compound	theory	D_calc [g/cm3]	Fermi-level density of states [per eV per atom]
CsCl-type IrSc	revTPSS	12.07	0.20